DFT results

[HSE06] polar orthorhombic (Pca2_1) ZrO₂, Sn on 3.12% of cation sites, uncompensated O vacancies on 3.12% of O sites, zero external stress, one Zr₃₁SnO₆₂ SQS supercell, one domain, index 1 for the long axis and 3 for the polar axis, pointing along P relative to fluorite (remark: not checked against measurements): piezoelectric constant d33 = -1.9 pm/V, piezoelectric constant d31 = -5.0 pm/V, piezoelectric constant d32 = -3.4 pm/V, piezoelectric constant d15 = -6.0 pm/V, piezoelectric constant d24 = 7.7 pm/V, piezoelectric constant d33,f of a clamped film (along c) = -4.27 pm/V
[PBEsol] polar orthorhombic (Pca21) Hf₀.₅Zr₀.₅O₂ with Er on 6.25% of the cation sites and compensating vacancies on 1.56% of the O sites, zero external stress, one Hf₁₅Zr₁₅Er₂O₆₃ SQS supercell, one domain, index 1 for the long axis and 3 for the polar axis, pointing along P relative to fluorite (remark: not checked against measurements): piezoelectric constant d33 = -2.2 pm/V, piezoelectric constant d31 = -1.6 pm/V, piezoelectric constant d32 = -2.6 pm/V, piezoelectric constant d15 = -2.4 pm/V, piezoelectric constant d24 = 8.6 pm/V, piezoelectric constant d33,f of a clamped film (along c) = -3.59 pm/V
[LDA] wurtzite-structure Al₀.₆₇Sc₀.₃₃N with 50% of its cation sites occupied by Ga, fully relaxed, single Ga₂₄Sc₁₆Al₈N₄₈ SQS, single domain (remark: the same calculation in r2SCAN+rVV10 missed its lab check): piezoelectric constant d33 = 16.3 pm/V, piezoelectric constant d31 = -6.3 pm/V, piezoelectric constant d15 = -3.5 pm/V, piezoelectric constant d33,f of a clamped film (along c) = 8.87 pm/V
[PBEsol] polar orthorhombic (Pca2_1) Hf₀.₅Zr₀.₅O₂, Al on 12.5% of cation sites, Ce on 6.25% of cation sites, compensating O vacancies on 3.12% of O sites, zero external stress, one Hf₁₃Zr₁₃Al₄Ce₂O₆₂ SQS supercell, one domain, index 1 for the long axis and 3 for the polar axis, pointing along P relative to fluorite (remark: not checked against measurements; uncertain, as one strain is very soft): piezoelectric constant d33 = -4.4 pm/V, piezoelectric constant d31 = -1.2 pm/V, piezoelectric constant d32 = -5.4 pm/V, piezoelectric constant d15 = -1.1 pm/V, piezoelectric constant d24 = 12.2 pm/V
[LDA] wurtzite AlN with Zn on 12.5% of the cation sites and Mo on 4.17% of the cation sites, stress-free, one quasi-random Al40Zn6Mo2N48 cell, single domain (remark: the same calculation in r2SCAN+rVV10 missed its lab check; the gap is narrow, which makes responses unsure): piezoelectric constant d33 = 8.1 pm/V, piezoelectric constant d31 = -3.2 pm/V, piezoelectric constant d15 = -3.3 pm/V, piezoelectric constant d33,f of a clamped film (along c) = 5.72 pm/V
[HSE06] polar Pca2₁ phase of ZrO₂ with 6.25 cat.% La and 6.25 cat.% Nb, zero external stress, one Zr₂₈La₂Nb₂O₆₄ SQS supercell, one domain, index 1 for the long axis and 3 for the polar axis, pointing along P relative to fluorite (remark: not checked against measurements): piezoelectric constant d33 = -2.2 pm/V, piezoelectric constant d31 = -7.7 pm/V, piezoelectric constant d32 = -2.0 pm/V, piezoelectric constant d15 = -5.6 pm/V, piezoelectric constant d24 = 8.6 pm/V, piezoelectric constant d33,f of a clamped film (along c) = -4.61 pm/V
[r2SCAN+rVV10] polar orthorhombic (Pca21) HfO₂ with B on 6.25% of the cation sites and compensating vacancies on 1.56% of the O sites, zero external stress, one Hf₃₀B₂O₆₃ SQS supercell, one domain, index 1 for the long axis and 3 for the polar axis, pointing along P relative to fluorite (remark: not checked against measurements): piezoelectric constant d33 = -2.1 pm/V, piezoelectric constant d31 = -2.1 pm/V, piezoelectric constant d32 = -2.2 pm/V, piezoelectric constant d15 = -0.5 pm/V, piezoelectric constant d24 = 6.6 pm/V, piezoelectric constant d33,f of a clamped film (along c) = -3.44 pm/V
[HSE06] Zn/Ta co-substituted wurtzite GaN with cation-site fractions of 4.17% Zn and 2.08% Ta, fully relaxed, single Ga₄₅Zn₂TaN₄₈ SQS, single domain (remark: the same calculation in r2SCAN+rVV10 missed its lab check): piezoelectric constant d33 = 2.8 pm/V, piezoelectric constant d31 = -1.4 pm/V, piezoelectric constant d15 = -2.9 pm/V, piezoelectric constant d33,f of a clamped film (along c) = 2.08 pm/V
[LDA] Sr/Sn co-substituted wurtzite AlN with cation-site fractions of 4.17% Sr and 4.17% Sn, fully relaxed, single Al₄₄Sr₂Sn₂N₄₈ SQS, single domain (remark: the same calculation in r2SCAN+rVV10 missed its lab check): piezoelectric constant d33 = 6.9 pm/V, piezoelectric constant d31 = -2.8 pm/V, piezoelectric constant d15 = -4.1 pm/V, piezoelectric constant d33,f of a clamped film (along c) = 4.99 pm/V
[PBEsol] orthorhombic Pca21 HfO₂ in which Y atoms clustered next to one another take 12.5% of the metal sites and 3.12% of the O atoms are removed to balance the charge, zero stress, Hf₂₈Y₄O₆₂ supercell, single domain, axis 1 ∥ long axis, axis 3 ∥ P (fluorite reference) (remark: not checked against measurements; functionals disagree widely): piezoelectric constant d33 = 1.8 pm/V, piezoelectric constant d33,f of a clamped film (along c) = 1.07 pm/V
[PBEsol] wurtzite-type AlN containing Hf at 18.8% of cation sites and charge-balancing cation vacancies at 6.25% of cation sites, fully relaxed, single Al₃₆Hf₉N₄₈ SQS, single domain (remark: the same calculation in r2SCAN+rVV10 missed its lab check): piezoelectric constant d33 = 21.7 pm/V, piezoelectric constant d31 = -6.7 pm/V, piezoelectric constant d15 = -3.5 pm/V, piezoelectric constant d33,f of a clamped film (along c) = 14.61 pm/V
[r2SCAN] polar orthorhombic (Pca21) HfO2 with Sc on 6.25% of the cation sites and compensating vacancies on 1.56% of the O sites, stress-free, one quasi-random Hf30Sc2O63 cell, single domain, axis 1 the long one and 3 along the polarization as counted from fluorite (remark: not checked against measurements): piezoelectric constant d33 = -1.3 pm/V, piezoelectric constant d31 = -3.3 pm/V, piezoelectric constant d32 = -1.7 pm/V, piezoelectric constant d15 = -3.0 pm/V, piezoelectric constant d24 = 6.7 pm/V, piezoelectric constant d33,f of a clamped film (along c) = -2.79 pm/V